crystal & system & functional & remark & result \\
\hline
low-density a-InGaZnO4 (ρ = 5.24 g/cm³) & O atom (bonded to 1 In, 1 Ga and 1 Zn; 3.44 Å from the defect) at an O vacancy holding one H (charge +1; as H on metal; the missing O was bonded to 2 Ga and 2 Zn; nearest metals Ga at 1.8 Å, Ga at 1.9 Å, Zn at 2.6 Å, Zn at 3.3 Å and Zn at 3.6 Å) & r2SCAN meta-GGA & such values missed their lab check; a learned potential made the glass & ¹⁷O quadrupole coupling constant (C_Q) 4.31 MHz; asymmetry parameter η of the electric field gradient tensor 0.27 \\
amorphous In-Ga-Zn oxide (In:Ga:Zn = 5:1:3) & O atom (bonded to 2 In and 1 Zn; to 3 In and 1 Zn without the defect; 2.83 Å from the defect) at an O vacancy (charge 0; the missing O was bonded to 3 In and 1 Zn; nearest metals In at 1.7 Å, In at 1.9 Å, Zn at 2.2 Å, In at 2.7 Å and In at 3.5 Å) & LAK on r²SCAN geometries & such values missed their lab check; a learned potential made the glass & ¹⁷O quadrupole coupling constant (C_Q) -2.56 MHz \\
amorphous indium gallium zinc oxide with an atomic ratio of In:Ga:Zn = 3:1:1 & O atom (neighbours Ga at 1.82 Å (which has 5 O), In at 2.04 Å (5 O), In at 2.12 Å (6 O); 2.85 Å from the defect) at interstitial H (charge -1; as H on metal; nearest metals In at 2.0 Å, In at 2.0 Å, In at 2.8 Å, In at 2.9 Å and In at 3.0 Å) & HSE06 on r²SCAN geometries & such values missed their lab check; a learned potential made the glass; usually not the lowest form at this charge; includes a lasting rearrangement of the glass; the sign means little, as η is near 1 & ¹⁷O quadrupole coupling constant (C_Q) 4.82 MHz; asymmetry parameter η of the electric field gradient tensor 0.89 \\
amorphous indium gallium zinc oxide with an atomic ratio of In:Ga:Zn = 4:2:3 & O atom (bonded to 2 In and 2 Zn; 3.24 Å from the defect) at an O vacancy holding one H (charge +1; as H on metal; the missing O was bonded to 1 In, 1 Ga and 1 Zn; nearest metals Ga at 1.9 Å, Zn at 2.3 Å, In at 2.6 Å, Zn at 3.0 Å and In at 3.5 Å) & LAK on r²SCAN geometries & such values missed their lab check; a learned potential made the glass & ¹⁷O quadrupole coupling constant (C_Q) -2.43 MHz \\